Formula, Space group, Case, Method, Formation energy [eV]
Ge3SiO8, C2, "neutral O vacancy (site 1 of 4), 24-atom cell, from the pure elements", DFT (PBE), 2.95